Compound & Symmetry & Theory & Result \\
\hline
Rh3PtGa2 & P2/m & DFT-r2SCAN & interband ε_2 at 0.5 eV 101; interband ε_2 at 0.75 eV 59; interband ε_2 at 1 eV 39; interband ε_2 at 1.25 eV 29; interband ε_2 at 1.5 eV 26; interband ε_2 at 2 eV 21 \\
monoclinic UY2Sr3N6 & C2/m & DFT-r2SCAN & electron DOS effective mass 4.7 mₑ; conduction band effective density of states N_c at 300 K 2.5e+20 cm⁻³; spacing of the two lowest CBs 0.05 eV; effective mass of a hole (m*_h) 3.8 mₑ; hole DOS effective mass 12 mₑ; N_V (300 K) 1e+21 cm⁻³ \\